DFT results

Ga$_2$AlN$_3$ [P6$_3$mc, No. 186], neutral Ga monovacancy (V$_{Ga}$) (site 2 of 2), 36-atom cell, μ$_i$ = μ$_i$(pure element)
functional: SevenNet-l3i5 (machine-learned potential)
formation energy E$_f$: 7.09 eV

Ti2CN [R-3m], neutral Ti vacancy (next to 6 C), 32-atom cell, from the pure elements
functional: rev-vdW-DF2
remark: doubtful: it includes the strain energy of another functional's geometry
formation energy E$_f$: 7.85 eV